compound  symmetry  theory  remark  result
trigonal Bi2Sr2Ba  No. 164  DFT (PBEsol)  -  elastic stiffness coefficient c11 48.74 GPa; elastic stiffness coefficient c12 21.29 GPa; elastic stiffness coefficient c13 22.84 GPa; elastic stiffness coefficient c33 14.50 GPa; elastic stiffness coefficient c44 20.62 GPa
cubic InCuAg2  No. 216  PET-MAD-S 1.6 (machine-learned potential)  -  elastic stiffness coefficient c11 142.1 GPa; elastic stiffness coefficient c12 74.98 GPa; elastic stiffness coefficient c13 57.79 GPa; elastic stiffness coefficient c33 160.4 GPa; elastic stiffness coefficient c44 16.34 GPa
tetragonal AlLa2Te  No. 123  PET-OMat-S (machine-learned potential)  -  elastic stiffness coefficient c11 60.83 GPa; elastic stiffness coefficient c12 66.12 GPa; elastic stiffness coefficient c13 13.33 GPa; elastic stiffness coefficient c33 114.5 GPa; elastic stiffness coefficient c44 9.20 GPa
rhombohedral Zr4Ti  No. 166  MACE-MPA-0 (machine-learned potential)  -  elastic stiffness coefficient c11 125.8 GPa; elastic stiffness coefficient c12 82.97 GPa; elastic stiffness coefficient c13 67.33 GPa; elastic stiffness coefficient c33 143.3 GPa; elastic stiffness coefficient c44 5.58 GPa
trigonal W2InScO8  No. 164  MACE-MPA-0 (machine-learned potential)  -  elastic stiffness coefficient c11 59.52 GPa; elastic stiffness coefficient c12 45.63 GPa; elastic stiffness coefficient c13 19.20 GPa; elastic stiffness coefficient c33 24.34 GPa; elastic stiffness coefficient c44 -4.91 GPa
LaHf2In3  P4/mmm  DFT (PBEsol)  doubtful: the cell is unstable against strain in DFT  elastic stiffness coefficient c11 53.96 GPa; elastic stiffness coefficient c12 115.9 GPa; elastic stiffness coefficient c13 69.34 GPa; elastic stiffness coefficient c33 106.5 GPa; elastic stiffness coefficient c44 46.67 GPa
rhombohedral NbLiS3  No. 161  DFT (PBEsol)  doubtful: the cell is unstable against strain in DFT  elastic stiffness coefficient c11 49.73 GPa; elastic stiffness coefficient c12 69.58 GPa; elastic stiffness coefficient c13 36.19 GPa; elastic stiffness coefficient c33 93.17 GPa; elastic stiffness coefficient c44 -91.71 GPa
tetragonal AlAuCaSi2  No. 119  MACE-MPA-0 (machine-learned potential)  doubtful: it relaxed to a cell whose proportions differ from the given one's by over 8%  elastic stiffness coefficient c11 147.4 GPa; elastic stiffness coefficient c12 40.62 GPa; elastic stiffness coefficient c13 70.47 GPa; elastic stiffness coefficient c33 162.5 GPa; elastic stiffness coefficient c44 -0.06 GPa
MgPd2Zn  Fm-3m  PET-OMAD-S (machine-learned potential)  -  elastic stiffness coefficient c11 106.8 GPa; elastic stiffness coefficient c12 130.4 GPa; elastic stiffness coefficient c44 74.44 GPa
rhombohedral NiGeSb  No. 166  PET-OMat-S (machine-learned potential)  -  elastic stiffness coefficient c11 110.3 GPa; elastic stiffness coefficient c12 50.79 GPa; elastic stiffness coefficient c13 35.17 GPa; elastic stiffness coefficient c33 103.8 GPa; elastic stiffness coefficient c44 -7.53 GPa
tetragonal SnPd2AgAu2  No. 115  PET-OMat-S (machine-learned potential)  doubtful: the cell is unstable against strain in DFT  elastic stiffness coefficient c11 90.79 GPa; elastic stiffness coefficient c12 108.0 GPa; elastic stiffness coefficient c13 80.82 GPa; elastic stiffness coefficient c33 129.1 GPa; elastic stiffness coefficient c44 30.11 GPa
tetragonal Sn4Ca  No. 139  DFT (PBEsol)  doubtful: the cell is unstable against strain in DFT  elastic stiffness coefficient c11 31.24 GPa; elastic stiffness coefficient c12 51.62 GPa; elastic stiffness coefficient c13 39.57 GPa; elastic stiffness coefficient c33 79.09 GPa; elastic stiffness coefficient c44 -6.70 GPa